1. NH3 adsorbed on Ge(100)-(2×1), with one Cl on each dimer atom, coverage 0.78 per nm², intact: r2SCAN+rVV10 shortest N-Ge bond length between adsorbate and surface 2.44 Å, closest H···Cl hydrogen-bonding contact, adsorbate N-H as donor 2.46 Å, largest change in d(N–H) from the free to the adsorbed molecule 0.005 Å